[r²SCAN] Ni5InTe in P4/mmm, neutral H interstitial, 28-atom cell: electronic DOS in a window of about ±0.4 eV centered on the Fermi energy = 0.592 states/eV per atom
[r²SCAN] Sc4FeGa3 in P4/mmm: unit-cell parameter a = 3.236 Å, unit-cell edge length c = 13.50 Å, ρ = 5.226 g/cm3, avg. NN distance r_NN = 2.821 Å, Ga–neighbour distance averaged over the 14 closest atoms = 3.067 Å